Simulation summary

r2SCAN+SOC predicts that Zr5Si3 [No. 69] has a density of states within about 0.4 eV of the Fermi energy of 0.890 states/eV per atom.